Simulation summary

Calculations on the band of the O-H stretch of OH bonded to Si (the higher in wavenumber of 2 such; one mode per cell) at the reacting site before the step La-O-H* + HfCl4 → La-O-HfCl3* + HCl (earlier: LaCp3 binds at O-H and loses Cp as CpH, then H2O replaces the grafted group's Cp with OH, releasing CpH (twice)) on α-cristobalite SiO₂(101) with a single-silanol density of 4.9 nm⁻² (lateral cell size 1.6 nm²) with rev-vdW-DF2 (remark: not checked against measurements; other bonds also changed, which the equation doesn't show) yield an infrared intensity (per cell, field normal to the surface) of 42 km/mol.